r2SCAN+rVV10 run on orthorhombic PtSi (011) grown on δ-Ni2Si (100) finished: work per unit area to separate the interface into two free surfaces = 3.13 J m⁻², minimum distance across the interface d_min = 2.20 Å, contact potential difference Φ(PtSi) − Φ(Ni2Si) = 0.45 eV
r2SCAN+rVV10 run on cubic SrN2O6 (100) grown on orthorhombic InPO4 (011) finished: work per unit area to separate the interface into two free surfaces = 0.88 J m⁻², minimum distance across the interface d_min = 2.22 Å, interface dipole barrier = -0.05 eV